Formula	Space group	Case	Method	Remark	Result
ScAl	Pm3̄m	free-standing (110) nanofilm (thickness 0.48 nm), 2 atomic layers, 300 K, current along [1-10]	r2SCAN meta-GGA	not checked against measurements	ballistic-limit G/W 4.73 G₀/nm; G_ballistic/A 0.767 ×10¹⁵ S/m²; ballistic G/A as a fraction of the bulk value 1.98; fraction of bulk conductivity at the same constant scattering time 1.77
AlN(10-10), with one F on each top Al and one H on each top N	-	etch step *NH + HI(g) → I (on 1 Al) + *NH-H (HI splitting its H-I bond), 0.93 nm² cell	r2SCAN+rVV10	not checked against measurements	initial-state adsorption energy E_ad (negative for binding) -0.42 eV; ΔE_rxn from isolated reactants to product 1.85 eV